DFT results

When BaRh2In (space group P63/mmc) is calculated with r2SCAN, the formation energy is -0.40 eV per atom.